crystal, space group, case, method, remark, result
ferroelectric LiTaO3, R3c, Fe on Li's site, r2SCAN with HSE06 band edges, less sure for a partly filled d or f shell; the host's gap is unsure; this method missed its lab check, (1−/0) level relative to the valence band maximum 5.04 eV; (1−/0) level's depth below the conduction band minimum 0.39 eV
regular Si-Si bond with added H and OH near the interface of SiO2 on Si(001) (model 3), -, 1.6 Å into the Si from interface 1, DFT-r2SCAN, one site in one model; one charge is only metastable; a lower structure may be missing; its rebonding leaves an atom further out short of a bond; its depth differs with its charge; the same calculation in HSE06 missed its lab check, "ε(+1/0) − E_VBM, Si -0.54 eV"
free-standing (010) slab of antipolar orthorhombic (Pbca) Hf0.5Zr0.5O2 with 6 cation layers, -, "indexed on a 10.0 × 5.2 × 5.1 Å cell, Hf and Zr in alternate planes, at -3% biaxial strain, bare", r2SCAN+rVV10, not checked against measurements, mid-film cation–anion polar displacement (in-plane magnitude) 0.061 Å
"near-interface regular Si–O bond, a-La2O3 on a-SiO2", -, "2.7 Å into the amorphous SiO2 from interface 1, total charge 0, reaction: Si-O + NH3 → Si-NH2 + H-O", HISS, one path at one site in one model; not checked against measurements, energy barrier from the initial state to the transition state 2.80 eV; reverse activation energy 2.89 eV; reaction energy (negative = exothermic) -0.09 eV
monoclinic zirconium(IV) oxide, P21/c, "Ga–vacancy complex (Ga_Zr–V_O), charge +2, spin 1/2, on the O site with 3 Zr at a mean 2.09 Å, about C1 symmetry, nucleus: Zr with 7 O at 2.03 to 2.68 Å, 2.68 Å from the atom with the most spin", DD-PBE0 on HSE06 geometries, -, ⁹¹Zr nuclear quadrupole coupling constant (NQCC) -67.4 MHz; net spin within the atom's Voronoi cell -0.005 electrons
reaction Sc(Me-amd)Cp2* + H* → Sc(Me-amd)(Cp)* + CpH* on Sc/Si-terminated ScSi(010) (axes c < a < b), -, "Me-amd: N,N'-dimethylacetamidinate", RPBE//rev-vdW-DF2, "this method puts whole depositions too far uphill; an adsorbate's ring lies on the surface, and has nearly left its metal", "reaction energy E_rxn, non-interacting separate adsorbates 0.03 eV"
activated complex for sulfur diffusion into the (10-11) face of ruthenium, -, "1.5 S atoms/nm², between its most stable site on the surface and that 2.15 to 4.3 Å deep", rev-vdW-DF2, the saddle leads to a state with a displaced host atom, S height above the topmost atoms of the clean surface -1.27 Å; nearest S–Ru separation 2.18 Å; net Bader charge of S -0.37 e
elemental silicon, Fd-3m, "Zr interstitial at the 90° Shockley partial dislocation, Burgers vector 1/6⟨112⟩, line along ⟨110⟩, glide plane (111), core structure: glide set, with the single-period reconstruction, one defect per 15.4 Å of line", HSE06 on r2SCAN geometries, not checked against measurements, equilibrium charge state q at the dislocation core for EF = E_VBM + Eg/2 1 e; most stable charge state in the bulk with the Fermi level at mid-gap 1 e; (+2/+1) transition level above the bulk valence band maximum for the defect at the dislocation core 0.36 eV; (+1/0) transition level above the bulk valence band maximum for the defect at the dislocation core 0.58 eV; bulk defect level (+3/+2) above Ev 0.01 eV; bulk defect level (+2/+1) above Ev 0.16 eV
O penetration into Pt(111), -, "the most weakly bound atom of an adsorbed layer of 4.2 O atoms/nm² (2 per cell), with the others left on the surface, from its most stable site on the surface to that up to 2.15 Å deep", RPBE + harmonic transition-state theory on rescaled rev-vdW-DF2 geometries and vibrations, not checked against measurements, decimal logarithm of the rate constant k in reciprocal seconds at 200 °C -2.6; decimal logarithm of the rate constant k in reciprocal seconds at 300 °C 0.0; decimal logarithm of the rate constant k in reciprocal seconds at 400 °C 1.9
bare Rh(111), -, "ordered monolayer of the phosphonic acid C11H23O3P (R-PO(OH)2 → RPO3H* + ½ H2, R = undec-10-enyl), 4.02 molecules per nm², 1 per cell", BEEF-vdW on rev-vdW-DF2 geometries, not checked against measurements, "average reaction energy per adsorbate (uncoated surface and gas as reference, negative = favourable) -1.52 eV; bare-surface work function Φ0 5.37 eV"
cubic Y2O3, Ia-3, "Al on Y's site next to N on O's site, in its lowest form at each charge", DD-r2SCAN, the supercell may bias an open shell's anisotropy; not checked against measurements, lowest principal elastic dipole moment at charge 0 (positive sign: defect expands the lattice) -12.4 eV; middle principal value of the elastic dipole tensor Pij at q = 0 (positive = expands the crystal) -9.8 eV; maximum eigenvalue of the elastic dipole tensor Pij for q = 0 (positive = expansive) -7.6 eV
a-InGaZnO (In:Ga:Zn = 2:3:1), -, "Ga atom (bonded to 4 O at 1.81 to 1.86 Å), defect-free, quenched sample 3", HSE06 on r2SCAN geometries, such values missed their lab check; a learned potential made the glass, C_Q(⁷¹Ga) 23.9 MHz
layer of atomic F on the N-terminated ε-TaN(10-11) surface, -, 4.8 F atoms/nm², rev-vdW-DF2, this method missed its lab check on pure metals, "layer adsorption energy per F atom, referenced to HF(g) minus ½ H2(g), exothermic negative -2.26 eV"
protonolysis reaction BBr2OH(g) + H2O(g) → BBr(OH)2(g) + HBr(g), -, -, r2SCAN-D4//ωB97X-D3(BJ), the same calculation in ωB97M-V missed its lab check on activation energies, "enthalpy of activation at 298 K (singlet pathway, from separated reactants) 13.9 kJ/mol"
Ta2AlC, P63/mmc, interstitial Pt (Pt_i) diffusion, DFT-r2SCAN, -, magnetic moment of Pt at the transition state 0 μB; relaxation volume ΔV_rel at the transition state 14.4 Å^3; shortest Pt–Al separation in the transition-state geometry 2.30 Å; shortest Pt–Ta separation in the transition-state geometry 2.58 Å
V_O+NH near the interface of amorphous HfO2 on amorphous SiO2, -, 0.3 Å into the amorphous HfO2 from interface 1, DFT-HSE06, one site in one model; a lower structure may be missing; not checked against measurements, "passivation reaction energy (negative if exothermic) exchanging atoms with N2 molecules and H2 molecules, Fermi level at mid-gap of amorphous HfO2 -1.78 eV; passivation energy, NH3 in and H2 out, exothermic < 0, Fermi level at amorphous HfO2 mid-gap -0.67 eV"
diamond-cubic germanium, -, "Bi–P complex (Bi_Ge–P_Ge), in its lowest form at each charge", DD-r2SCAN, the pair may not be bound, (0/2+) level relative to the valence band maximum 0.19 eV; pressure coefficient of the (+2/0) charge transition level with respect to the valence band edge -11 meV/GPa; rate of change with pressure of EC − ET for the (+2/0) level 60 meV/GPa
bare Pd(111) substrate, -, "ordered monolayer of the amine C10H6F17N (R-NH2 → RNH2*, R = 1H,1H,2H,2H-perfluorodecyl), 2.54 molecules per nm², 1 per cell", rev-vdW-DF2, not checked against measurements; r2SCAN+rVV10's magnetism here may be an artefact, "average reaction energy per adsorbate (uncoated surface and gas as reference, negative = favourable) -1.79 eV; area-normalised energy of reaction between the uncoated substrate and the vapour (negative when exothermic) -4.5 eV/nm²; bare-surface work function Φ0 5.57 eV"
"SiO2(101) (α-cristobalite, 4.9 single silanols/nm²)", -, "band of the antisymmetric B-O stretch of OH bonded to B (one mode per cell) at the reacting site before the step B-O-H* + HfCl4 → B-O-HfCl3* + HCl (earlier: BCl3 binds at O-H and loses Cl as HCl, then H2O replaces the grafted group's Cl with OH, releasing HCl (twice)), 1.6 nm² cell", r2SCAN+rVV10, not checked against measurements, "infrared intensity I⊥ (per cell, field perpendicular to the surface plane) 9.9 km/mol"
the gas-phase dissociative ionization e⁻ + SiMe3(hfac) → SiMe3⁺ + hfac + 2 e⁻, -, hfac: hexafluoroacetylacetonato, r2SCAN-D4//ωB97X-D3(BJ), not checked against measurements, thermochemical reaction threshold ΔE(0 K) 10.65 eV
β-Si3N4, P63/m, "Ag on Si's site, charge -1, spin 1, about Cs symmetry, nucleus: N with 2 Si at 1.69 Å and 1 Ag at 2.03 Å, 2.03 Å from the atom with the most spin", PBEsol on HSE06 geometries, -, ¹⁴N Fermi contact hyperfine constant 17.8 MHz; ¹⁴N anisotropic hyperfine constant b (A∥ = a + 2b) 5.90 MHz; ¹⁴N quadrupole coupling constant e²qQ/h -2.04 MHz; net spin within the atom's Voronoi cell 0.339 electrons
reaction Mo(CH2CHCH2)Cp(CO)2* → MoCp(CO)2* + CH2CHCH2* on Mo(110) precovered with 11.4 O per nm², -, 1.75 nm² cell, harmonic transition-state theory on rev-vdW-DF2, "this method missed its lab check on clean surfaces' barriers; the layer rearranges into a higher form than its reference, and a lower one may exist; the layer has a lower arrangement that the search missed; may be too fast, as any rise to the separated fragments isn't counted", "200 °C forward rate constant, log10(k/s⁻¹) 8.2; 300 °C forward rate constant, log10(k/s⁻¹) 8.9; 400 °C forward rate constant, log10(k/s⁻¹) 9.4"
bare β-Ga2O3(010), -, "surface Ga atom (bonded to H and 3 O; 0.1 Å above the adsorbate-free surface's top heavy atom) beside the adsorbed product of the step H2 → H* + H* (H2 dissociates at a bond to H), coverage 0.73 per nm²", PBEsol ΔSCF on r2SCAN+rVV10 geometries, "its lab check passed, but had no case like this; the surface is metastable, as it has a lower form; the product may have lower forms", Ga 2p3/2 chemical shift referenced to the substrate's own Ga 2p3/2 line 0.14 eV
amorphous InGaZnO4 surface with OH at an areal density of 6.9 nm⁻², -, "surface O atom (bonded to Ga and In; accepting an H bond from N; 0.4 Å below the adsorbate-free surface's top heavy atom) beside reacted SiH2(NEt2)2 (turned into C8H23N2Si (with H from the slab, on Ga and O)), coverage 0.43 per nm²", r2SCAN on r2SCAN+rVV10 geometries, "one small patch, and a learned potential made the glass; the surface is metastable, as it has a lower form; other products may be lower", "initial-state Bader charge of O (no core hole) -1.25 e; final-state partial charge on O from Bader analysis, including the charge of the core hole -0.77 e"
GaAlSb2, P-4m2, "substitutional P impurity at the Sb site (P_Sb), an ordered alloy", DD-RSH-CAM, -, only thermodynamically stable charge state 0.00 e
Mn substituting for Si at the (111) twin boundary in MnP-type NiSi, -, one solute atom per 1.14 nm², DFT-PBEsol, not checked against measurements, min E_seg vs. substitutional solute in bulk NiSi (E_seg < 0: segregation favored) -0.07 eV
amorphous oxide of In and Zn in the atomic ratio 1:1, -, "O atom (bonded to 3 In and 1 Zn; 3.99 Å from the defect) at interstitial H (charge +1; as a hydroxyl; nearest metals In at 2.6 Å, Zn at 2.6 Å, In at 2.6 Å, In at 2.7 Å and In at 3.2 Å)", LAK on r2SCAN geometries, such values missed their lab check; a learned potential made the glass, ¹⁷O quadrupole coupling constant (C_Q) 2.15 MHz
cubic gallium monoarsenide, -, "Ga–S complex (Ga_As–S_As), charge +1, spin 1, about Cs symmetry, nucleus: Ga with 1 Ga at 2.39 Å, 2 As at 2.47 Å and 1 S at 2.50 Å, 2.39 Å from the atom with the most spin", DFT-HSE06, the ground state is unsure, net spin within the atom's Voronoi cell 0.010 electrons; site-projected net spin of s character (PAW sphere) -0.010 electrons; atomic p spin population ρp (PAW sphere) -0.002 electrons; d contribution to the site's PAW-sphere spin magnetisation 0.010 electrons
theta-aluminum(III) oxide, C2/m, "N–Si complex (N_O–Si_Al), charge +1, spin 1/2, on the Al site with 4 O at a mean 1.77 Å and the O site with 3 Al at a mean 1.79 Å, about C1 symmetry, nucleus: Al with 5 O at 1.87 to 2.00 Å and 1 N at 1.97 Å, 1.97 Å from the atom with the most spin", DFT-HSE06, -, quadrupole coupling constant CQ(²⁷Al) 3.83 MHz; asymmetry parameter η 0.54; net spin within the atom's Voronoi cell -0.004 electrons; site-projected net spin of s character (PAW sphere) -0.003 electrons; atomic p spin population ρp (PAW sphere) -0.004 electrons
a-InGaZnO (In:Ga:Zn = 1:4:1), -, "O atom (bonded to 2 Ga and 1 Zn at 1.87 to 1.94 Å), defect-free, quenched sample 8", HSE06 on r2SCAN geometries, such values missed their lab check; a learned potential made the glass, ¹⁷O quadrupole coupling constant (C_Q) 5.63 MHz
Ti substituting for Hf at the (110) twin boundary in monoclinic HfO2, -, "charge 0, one solute atom per 1.15 nm²", DFT-r2SCAN, not checked against measurements, min E_seg vs. substitutional solute in bulk HfO2 (E_seg < 0: segregation favored) -0.36 eV
4H-carborundum, -, "substitutional Pd impurity at the Si site (Pd_Si), 4H polytype, charge +1, spin 1/2, on the hexagonal site of Si, about C3v symmetry, nucleus: Si with 4 C at 1.87 to 1.88 Å, 5.01 Å from the atom with the most spin, mean of 3 alike", PBEsol on HSE06 geometries, -, net spin within the atom's Voronoi cell 0.017 electrons